First-principles data

* trigonal Rh11Lu4Cs2 (P-3m1): PBE net spin moment 0.00 μB/atom
* trigonal Ti2Ni3Ba5O15 (P-3m1): r²SCAN+U net spin moment 0.00 μB/atom
* tetragonal ZnMg14O15 (I4/m): r²SCAN+rVV10 net spin moment 0.00 μB/atom
* cubic Laves phase Pt2Na: r²SCAN+rVV10 net spin moment 0.00 μB/atom
* rhombohedral GaTlF6 (R-3): r²SCAN+rVV10 net spin moment 0.00 μB/atom
* orthorhombic InBO2 (Cmc2_1): r²SCAN+rVV10 net spin moment 0.00 μB/atom
* orthorhombic Cu2NiBa3 (Cmcm): r²SCAN net spin moment 0.00 μB/atom
* AuThN (R-3m): r²SCAN+D4 net spin moment 0.00 μB/atom
* orthorhombic SnLuRbO4 (Pnma): r²SCAN net spin moment 0.00 μB/atom
* rhombohedral lithium zinc vanadate (R3): r²SCAN net spin moment 0.00 μB/atom
* YAlSi (Cmcm): r²SCAN net spin moment 0.00 μB/atom
* monoclinic ZnPb3BaF10 (Cm): r²SCAN net spin moment 0.00 μB/atom
* trigonal PtIr3B (P-3m1): r²SCAN net spin moment 0.00 μB/atom
* LaRhCu4 (Cmmm): r²SCAN net spin moment 0.00 μB/atom
* rhombohedral BST 50/50 (R3m): r²SCAN net spin moment 0.00 μB/atom
* hexagonal Mo3S6I2 (P-62m): r²SCAN+D4 net spin moment 0.00 μB/atom